First-principles data

According to DFT-r2SCAN, Sr₆Ag₅Sn (Cmmm, orthorhombic) has a hyperbolic bandwidth of 0.00 eV and an interband ε_2 averaged over 800–2500 nm of 30.

At the r2SCAN+rVV10 level, Ag₃GeTe₄ (I-42m, tetragonal) shows an interband ε_2 at 3 eV of 5.9 and an interband ε_2 at 5 eV of 8.7.

According to DFT-r2SCAN, Ta₃MoFe₂ (P4/mmm, tetragonal) has a ρ × λ (worst axis) of 37.9 ×10⁻¹⁶ Ω m².

According to r2SCAN + SOC, KSrPO₄ (potassium strontium phosphate) (Pnma, orthorhombic) has a spin splitting ΔE_VB of 0.00 meV, an α (VB spin splitting) of 0.00 eV Å, a CB spin splitting of 0.00 meV and a coefficient α of the linear-in-k spin splitting in the conduction band of 0.00 eV Å.